{"formula": "orthorhombic Mg2ZrIn3", "sg": "Cmmm, No. 65", "xc": "r²SCAN", "states at the Fermi level [per eV per atom]": 0.31}
{"formula": "Pd8Au2B", "sg": "Imm2", "xc": "r²SCAN", "states at the Fermi level [per eV per atom]": 0.67}
{"formula": "orthorhombic VRhIr2", "sg": "Ama2, No. 40", "xc": "r²SCAN", "states at the Fermi level [per eV per atom]": 0.41}
{"formula": "monoclinic YSc3Hf2N6", "sg": "C2/m, No. 12", "xc": "r²SCAN", "states at the Fermi level [per eV per atom]": 0.18}
{"formula": "tetragonal Nb5Ga2Ge", "sg": "I4/mcm, No. 140", "xc": "r²SCAN", "states at the Fermi level [per eV per atom]": 0.72}
{"formula": "rhombohedral SnBiAs2", "sg": "R-3m, No. 166", "xc": "r2SCAN+rVV10", "states at the Fermi level [per eV per atom]": 0.43}
{"formula": "monoclinic Y2ScGa2", "sg": "C2/m, No. 12", "xc": "r²SCAN", "states at the Fermi level [per eV per atom]": 0.60}
{"formula": "triclinic V5Mo4Cr2", "sg": "P-1, No. 2", "xc": "r²SCAN", "states at the Fermi level [per eV per atom]": 0.78}
{"formula": "Ru2Ir3", "sg": "P21/m", "xc": "r²SCAN", "states at the Fermi level [per eV per atom]": 0.97}
{"formula": "hexagonal Ti6Ge2Si", "sg": "P-62m, No. 189", "xc": "r²SCAN", "states at the Fermi level [per eV per atom]": 0.47}
{"formula": "NbPd4Cu", "sg": "C2/m", "xc": "r²SCAN", "states at the Fermi level [per eV per atom]": 0.48}
{"formula": "Cr7Mn", "sg": "R-3m", "xc": "r²SCAN", "states at the Fermi level [per eV per atom]": 0.31}
{"formula": "Sc6Sb2Te3Se", "sg": "C2/m", "xc": "r²SCAN", "states at the Fermi level [per eV per atom]": 0.48}
{"formula": "Ba4ZnBi8", "sg": "Pmm2", "xc": "r2SCAN+rVV10", "states at the Fermi level [per eV per atom]": 0.32}
{"formula": "tetragonal ZrNi2Rh", "sg": "P4/mmm, No. 123", "xc": "r²SCAN", "states at the Fermi level [per eV per atom]": 0.64}
{"formula": "tetragonal Mg3Ag2Sn", "sg": "P4/mmm, No. 123", "xc": "r²SCAN", "states at the Fermi level [per eV per atom]": 0.31}